r²SCAN gives TiCuS2 (space group R3m, No. 160) a mass per unit volume of 4.45 g/cm3, an energy above the convex hull of competing phases of 77 meV atom⁻¹ and a cohesive energy E_c of 4.72 eV atom⁻¹.

r²SCAN gives Al3Cu6Sc2Y (space group C2/m, No. 12) a G-modulus of 59 GPa and an elastic modulus of 151 GPa.

r²SCAN gives ZnCo3B2 (21-30) (space group P6/mmm, No. 191) (no spin) a surface formation energy of 2.09 J/m^2.

HSE predicts that Li5AlF8 (space group Pmc21) has a calculated electronic band gap of 10.17 eV.

r²SCAN predicts that the (201) surface of Sc2Fe3Si5 (space group P4/mnc) has a surface formation energy of 1.87 J/m^2.

r²SCAN gives GdSiS3 (space group R-3, No. 148) an average volume per atom of 25.3 Å³/atom.

r²SCAN gives Zn3Mg17Nd3Ca3Li3 (space group R3m, No. 160) an E_f of -0.12 eV atom⁻¹.

r²SCAN gives Cu4LaCa (10-12) (space group P6/mmm, No. 191) an electron work function of 2.58 eV.

r2SCAN+rVV10 predicts that Cs3HgCl5 (space group I4/mcm) has a G-modulus of 8 GPa and an elastic modulus of 20 GPa.

HSE gives AlLaSr2O5 (space group P2_1/c, No. 14) a calculated electronic band gap of 5.75 eV.

r²SCAN predicts that Pt5Y4Ba (space group Pnma, No. 62) has an E_f of -1.24 eV atom⁻¹.

r²SCAN predicts that CdBe4Te5 (space group I-4) has an E_f of -0.46 eV atom⁻¹.